First-principles data

Formula & Space group & System & Functional & Result \\
\hline
chalcopyrite silver indium selenide & - & gallium dopant on an indium site (Ga$_{In}$), on 1 of 10 sublattice sites & optB86b-vdW & calculated ε(lowest unoccupied) − ε(highest occupied) 0.050 eV \\
Al5P3Sb2 & Imm2 & (100) surface, 4.1 Å film & PBEsol & valence band maximum below the vacuum level 5.64 eV \\
W$_{5}$Mo$_{2}$C$_{7}$ & P$\bar{6}$m2, No. 187 & - & LDA & formation energy per atom -0.27 eV/atom \\
Nb$_{4}$O$_{5}$ & P4$_{2}$/nmc, No. 137 & magnesium dopant on a niobium site (Mg$_{Nb}$), on 1 of 16 sublattice sites & PET-OMat-S (machine-learned potential) & substitution energy -0.28 eV \\